First-principles data

tetragonal MnFe2Co3(110) slab (P4/mmm, tetragonal), 8.0 Å film by DFT (r2SCAN) (remark: doubtful) => near-EF spin polarization -47.04 %
orthorhombic GaAl5P3As3 (Pmm2, orthorhombic), neutral v_P (site 3 of 3), 24-atom cell, from the pure elements by PET-OMAD-S (machine-learned potential) => formation enthalpy 3.1 eV
HfGa2-type TiAl2, substitutional vanadium impurity at the titanium site, 1 in 8 by DFT (r2SCAN) => lattice constant a 3.936 Å, c-axis lattice parameter 24.06 Å, doped-site bond distance d_avg, averaged over the 12 nearest neighbours 2.795 Å, volume change per atom -1.103 %
monoclinic In5Sn2 (C2/m, monoclinic), neutral v_Sn, 28-atom cell by DFT (r2SCAN) => average outward movement of the atoms coordinating the defect site -0.093 Å, displacement d_max of the most displaced host atom 0.256 Å